formula & case & method & remark & X-ray absorption onset E_onset at the O K edge (0.25 Mb criterion) [eV] & O K-edge absorption centroid position in the 528–548 eV window [eV] & energy of the absorption maximum in the single-peaked O K-edge spectrum [eV] \\
\hline
amorphous Ga-Zn-O with Ga:Zn = 2:1 & O atom (neighbours Ga at 1.85 Å (which has 4 O), Ga at 1.88 Å (4 O), Zn at 1.97 Å (4 O)), quenched sample #8, defects: none, rearranged to lower energy, broadening: 1 eV, energy calibration: measured ZnO peak & LAK with a full core hole on r2SCAN geometries & such values missed their lab check; a learned potential made the glass & 532.78 & 538.57 & 534.0 \\